Calculated properties

## HfTaGa (Ima2)
r2SCAN meta-GGA results
unit cell dimension a: 5.161 Å
b lattice parameter: 6.470 Å
c-axis length: 6.463 Å
mass density: 13.21 g/cm3
average nearest-neighbor distance: 2.694 Å
Ga–neighbour distance averaged over the 10 closest atoms: 2.729 Å

## Cu2Nb8O21 (C2/m), Ge substituting for O (site 3 of 8), 1 in 21
HSE06 hybrid DFT results
unit cell dimension a: 11.06 Å
b lattice parameter: 6.413 Å
c-axis length: 10.12 Å
lattice volume change on a per-atom basis: 4.337 %